{"compound": "Pt on top of Ge (110)", "method": "r2SCAN meta-GGA", "interface energy [J/m²]": -2.14}
{"compound": "wurtz-stannite AgCd2GaS4 (100) covered by tetragonal W5Si3 (100)", "method": "r2SCAN+rVV10", "remark": "this method failed a lab check: work of separation", "work of separation [J/m²]": 1.70}
{"compound": "BaSiS3", "space_group": "P2_1/c", "system": "(11-1) facet", "method": "r2SCAN+rVV10", "remark": "perhaps lowered by a distortion", "surface energy [J/m²]": 0.59}
{"compound": "rhombohedral RbDyS2 (0001)/trigonal La2O3 (0001) stack", "method": "r2SCAN+rVV10 with HSE06 band edges", "remark": "4f levels left out", "valence offset (film less substrate) [eV]": 4.15, "conduction offset (film less substrate) [eV]": 2.02}
{"compound": "CaAs2P", "space_group": "P-1", "method": "r2SCAN meta-GGA", "energy above competing phases [meV/atom]": 25, "cohesive energy [eV/atom]": 3.48, "states at Fermi level [per eV per atom]": 0.01}
{"compound": "amorphous Sc0.6Si0.4O1.7 on 4H-SiC", "method": "r2SCAN with hybrid band edges", "remark": "a learned potential made the glass; this method failed a lab check: barrier for electrons", "electron barrier [eV]": 1.41}
{"compound": "tetragonal PbTiO3 (100) covered by rhombohedral InSe (0001)", "method": "r2SCAN+rVV10", "work of separation [J/m²]": 0.339, "shortest distance across [Å]": 3.06, "interface dipole [eV]": -0.0579}
{"compound": "hexagonal CdSe (10-10) covered by tetragonal ZrO2 (001), lattice match 2", "method": "r2SCAN+rVV10", "work of separation [J/m²]": 0.478, "shortest distance across [Å]": 2.31, "interface dipole [eV]": -0.149}
{"compound": "Ti2TaC2", "space_group": "C2/c", "method": "r2SCAN meta-GGA", "formation energy [eV per atom]": -0.81}
{"compound": "monoclinic SrGa4O7 (110) covered by hexagonal Hf (10-11), lattice match 3", "method": "r2SCAN+rVV10", "remark": "this method failed a lab check: work of separation", "work of separation [J/m²]": 2.82}
{"compound": "TiN (001)/Sr-terminated SrZrO3 (010) stack", "method": "r2SCAN+rVV10", "spacing [Å]": 2.31}
{"compound": "monoclinic Al2O3 (100) covered by orthorhombic GeS (100)", "method": "r2SCAN+rVV10", "work of separation [J/m²]": 0.406, "shortest distance across [Å]": 3.00, "interface dipole [eV]": -0.0867}